amorphous 59Ta2O5-41Bi2O3 (mol%) by r2SCAN+rVV10 (remark: a learned potential made the glass) -> Born effective charge averaged over Bi atoms 4.41 e, Born effective charge averaged over O atoms -2.58 e, Born effective charge averaged over Ta atoms 6.09 e